Simulation summary

We ran PBE0-D3(BJ) on the gas-phase reaction AlH(CH3)Br → Al(CH3) + HBr and found that its magnitude of the imaginary vibrational wavenumber at the saddle point is 462 cm⁻¹, its d(Al–H) at the transition state for the bond being cleaved is 1.769 Å, its d(Al–Br) at the transition state for the bond being cleaved is 2.874 Å and its length of the forming Br-H bond in the transition state is 1.693 Å.

When NiAl (CsCl prototype), Σ3 (112)[1-10] symmetric tilt grain boundary, Mn on Al site (substituted for the most compressed Al atom, one solute atom per 0.80 nm² of grain boundary) is calculated with r²SCAN (remark: not checked against measurements), the segregation energy from substitutional solution in the NiAl bulk (negative when the solute is bound) is 0.00 eV.

When *CH2C + *O → *CHC + *OH on Co(0001) is calculated with RPBE//rev-vdW-DF2, the reaction barrier referenced to the separately adsorbed reactants is 1.51 eV.

When a free pair of neutral carbon and chromium atoms (zero of energy at infinitely separated atoms, lowest electronic state obtained) is calculated with scalar-relativistic r2SCAN (remark: not checked against measurements), the pair interaction energy at an interatomic distance of 1.4 Å is -2.028 eV.

When C trapped at a vacancy of Ni in Ni2Si (space group Pnma) (the lowest of the inequivalent Ni sites, C next to 3 Ni and 3 Si) is calculated with r2SCAN+rVV10 on rescaled r2SCAN geometries (remark: not checked against measurements), the binding energy of interstitial carbon to the vacancy excluding ZPE (positive for attraction) is 0.41 eV and the C–vacancy binding energy (relative to interstitial C, positive for attraction, with r2SCAN ZPE correction) is 0.44 eV.

When a free pair of neutral neon and gallium atoms (energy: CM frame, scattering: classical, potential: repulsive part, state: lowest found) is calculated with scalar-relativistic Hartree-Fock (remark: not checked against measurements), the diffusion cross-section Q⁽¹⁾ at E = 100 eV is 2.71 Å², the diffusion cross-section Q⁽¹⁾ at E = 300 eV is 1.60 Å², the diffusion cross-section Q⁽¹⁾ at E = 1000 eV is 0.745 Å² and the diffusion cross-section Q⁽¹⁾ at E = 3000 eV is 0.339 Å².

When oxygen interstitial in the subsurface region of tetragonal WSi2(112) (Si-terminated) (adsorbate density 4.8 O nm⁻² (4/cell), lowest-energy position of the weakest-bound atom for depths from 2.15 to 4.3 Å, remaining adsorbates on the surface) is calculated with r2SCAN+rVV10 on rescaled rev-vdW-DF2 geometries (remark: the same calculation in rev-vdW-DF2 missed its lab check on pure metals), the energy relative to adsorbed O is 4.54 eV.

When the gas-phase DEA reaction BOI + e⁻ → BO + I⁻ is calculated with B2GP-PLYP-D3(BJ)//ωB97X-D3(BJ) (remark: not checked against measurements), the thermochemical threshold at 0 K is 0.68 eV.

When an O atom (neighbours Zn at 1.91 Å (which has 4 O), Zn at 1.94 Å (4 O), In at 2.01 Å (5 O); 3.25 Å from the defect) at an O vacancy (charge +2; the missing O was bonded to 1 In, 1 Ga and 1 Zn; nearest metals Zn at 2.2 Å, In at 2.2 Å, Ga at 2.3 Å, Zn at 3.3 Å and In at 3.4 Å) in amorphous InGaZnO_x (In/Ga/Zn molar ratio 4/2/3) is calculated with LAK on r2SCAN geometries (remark: such values missed their lab check; a learned potential made the glass), the ¹⁷O QCC (C_Q) is -3.72 MHz and the EFG asymmetry parameter η is 0.78.

When a free pair of neutral ruthenium and silver atoms (energies in the center-of-mass system, collision at zero impact parameter, lowest state found) is calculated with scalar-relativistic MP2 (remark: not checked against measurements), the minimum approach distance at an energy of 1000 eV is 0.697 Å.

When planar-constrained hexagonal h-AlN with 33.3% of the cations replaced by Lu (relaxed lattice parameters and positions (zero stress), one Al32Lu16N48 SQS, no configurational averaging) is calculated with r2SCAN+rVV10 (remark: not checked against measurements), the a is 3.481 Å and the c-axis lattice parameter is 4.444 Å.

When a Pbcn Hf0.5Zr0.5O2 (001) slab in vacuum (6 cation layers) (bare slab with cations ordered in alternating Hf and Zr planes, Miller indices for a 5.0 × 5.7 × 5.2 Å cell) is calculated with r2SCAN+rVV10 (remark: not checked against measurements), the effective coordination number (ECoN) of cation layer 1, counted from the surface (average of the two surfaces) is 4.6, the effective coordination number (ECoN) of cation layer 2, counted from the surface (average of the two surfaces) is 5.8 and the effective coordination number (ECoN) of cation layer 3, counted from the surface (average of the two surfaces) is 5.8.

When the gas-phase protolysis TiCl4 + H2O2 → Ti(OOH)Cl3 + HCl is calculated with transition-state theory with Eckart tunneling on CCSD(T)//ωB97X-D3(BJ) (remark: the same calculation in ωB97M-V missed its lab check on rates; its basis overbinds saddles with such heavy atoms, so the barrier is probably too low), the decadic logarithm of the reaction rate constant in cm³ per molecule per second at 100 °C in the high-pressure limit is -18.3, the decadic logarithm of the reaction rate constant in cm³ per molecule per second at 200 °C in the high-pressure limit is -17.4, the decadic logarithm of the reaction rate constant in cm³ per molecule per second at 300 °C in the high-pressure limit is -16.8 and the decadic logarithm of the reaction rate constant in cm³ per molecule per second at 400 °C in the high-pressure limit is -16.3.

We ran HSE06 on r2SCAN+rVV10 geometries on polar o-Hf0.5Zr0.5O2 with 6.25% of the cations replaced by Ce ((111) thin film, in-plane biaxial strain +3%, one Hf15Zr15Ce2O64 quasirandom supercell, homogeneous ferroelectric switching along the polar/spacer layer-exchange path) (remark: not checked against measurements; may be too low, as this method's own top may lie elsewhere) and found that its ferroelectric switching barrier is 8.9 meV per formula unit.

When planar-constrained hexagonal h-GaN with 16.7% of the cations replaced by Lu (epitaxially strained to the (0001) plane of the wurtzite phase at -1% biaxial strain, single Ga40Lu8N48 SQS) is calculated with r2SCAN+rVV10, the CN_eff(Ga) is 3.1, the average bond length of Ga is 1.843 Å, the CN_eff(Lu) is 4.1, the average bond length of Lu is 2.125 Å, the CN_eff(N) is 2.9 and the average bond length of N is 1.862 Å.

We ran r2SCAN on r2SCAN+rVV10 geometries on a C atom (in C2F3O2; bonded to 2 O and C) of reacted CF3COOH (split into C2F3O2 (on Ir) and H (on O)) on (2×2)-O_fcc/Ir(111) at θ_O = 0.25 (adsorbate coverage of 0.98 per nm²) (remark: other products may be lower) and found that its net Bader charge of the carbon atom in the ground state is 1.71 e, its Bader charge on core-ionised C, counting the hole's positive charge is 0.49 e and its increase in the adsorbate's Bader electron population with the core hole (an overestimate of the charge transfer) is 0.83.

We ran HSE06 on migration of the platinum interstitial in beta-Si3N4 (space group P63/m) (path: the lowest for long-range travel along one line, charge 0) (remark: not checked against measurements) and found that its lowest eigenvalue of the saddle-point elastic dipole tensor relative to the orientation-averaged ground state (positive for lattice expansion) is -6.5 eV, its ΔP2 (ΔP1 ≤ ΔP2 ≤ ΔP3), principal values of the saddle-point elastic dipole minus the orientation-averaged ground-state dipole, positive = expansive is -0.9 eV and its largest principal value of the saddle-point elastic dipole tensor relative to the orientationally averaged ground-state dipole tensor (positive for lattice expansion) is 6.7 eV.

We ran RPBE ΔSCF on r2SCAN+rVV10 geometries on a C atom (bonded to 2 H, C and S) of intact adsorbed EtSH on bare Cu(111) (coverage 1.14 per nm²) (remark: its lab check passed, but had no case like this) and found that its C 1s core-electron binding energy (CEBE) from EF on a scale anchored to one measured line is 285.41 eV.

We ran r²SCAN on O_i in ScSi (space group Cmcm) (remark: not checked against measurements) and found that its ΔEf relative to the most stable O site (Sc-rich limit set by E_f = 0 for a native defect) is 1.40 eV, its ΔEf relative to the most stable O site (Si-rich limit set by E_f = 0 for a native defect) is 0.00 eV and its relative formation energy of O (most stable site = 0) at chemical potentials midway between the two limits is 0.00 eV.

When the reaction Mo(C6H6)2(g) + Si2Cl6(g) + 3 H2(g) → MoSi2(s) + 2 C6H6(g) + 6 HCl(g) is calculated with CCSD(T) with measured sublimation enthalpies and rev-vdW-DF2's formation energy of the solid, the ΔH_298K for the reaction is 0.98 eV.

We ran r²SCAN on the 11 O atoms (those within 4 Å of the defect) at an O vacancy (charge 0; the missing O was bonded to 3 In; nearest metals In at 1.7 Å, In at 1.9 Å, In at 2.3 Å, In at 3.1 Å and Ga at 3.3 Å) in amorphous InGaZnO_x (In/Ga/Zn molar ratio 2/1/1) (remark: not checked against measurements; a learned potential made the glass) and found that its average initial-state O 1s BE shift vs. the same atoms in the defect-free cell is 0.07 eV.

When an In atom (bonded to 7 O at 2.14 to 2.36 Å) in a-InGaZnO4 model prepared by cooling at 270 K/ps (pristine, quenched model 4) is calculated with r²SCAN (remark: such values missed their lab check, which had only other elements; a learned potential made the glass; the sign means little, as η is near 1), the ¹¹⁵In NMR quadrupolar coupling parameter C_Q is 104 MHz and the EFG asymmetry parameter η is 0.94.

When one H2 molecule in amorphous SiOC (9 at.% C, no H, modeled as Si42C10O64) (at the bottleneck of one simulation cell, within a ring of 10 Si, 1 C and 9 O, centered 2.33 Å from the nearest atom of the unperturbed glass, shortest contact H···O 2.20 Å) is calculated with rev-vdW-DF2 on r2SCAN+rVV10 geometries (remark: not checked against measurements; the glass is a bond-switching model), the energy barrier for permeation from the gas phase to the highest saddle point on the most favourable path through the glass is 0.18 eV and the diffusion activation energy ED (maximum along the most favourable pathway through the glass, measured from the most stable site) is 0.33 eV.

When the reaction SiBr3CH3* → SiBr2CH3* + Br* on Si-terminated TiSi(210) (axes b < c < a) is calculated with harmonic transition-state theory on r2SCAN+rVV10//rev-vdW-DF2 (remark: the same calculation in rev-vdW-DF2 missed its lab check on barriers), the 200 °C forward rate constant, log10(k/s⁻¹) is 10.1, the 300 °C forward rate constant, log10(k/s⁻¹) is 10.5, the 400 °C forward rate constant, log10(k/s⁻¹) is 10.8, the log10 kb (s⁻¹ per site, unit coverages) at 300 °C is -3.4 and the common logarithm of the reaction probability per molecule striking the surface from the gas at 300 °C is -0.2.